First-principles data

When Nb₃Mo (Fm3̄m, No. 225) is calculated with PBEsol, the logarithmic mean energy of the phonons that couple is 15.7 meV, the London penetration depth without defects is 29 nm, the coherence length without defects is 131 nm, the spread of the superconducting gap over the Fermi surface is 31 % and the product of λ and the phonons' mean square energy is 259 meV².
When YPt2In (P63/mmc) is calculated with PBEsol, the logarithmic mean energy of the phonons that couple is 10.6 meV, the London penetration depth without defects is 50 nm, the coherence length without defects is 2163 nm and the product of λ and the phonons' mean square energy is 66 meV².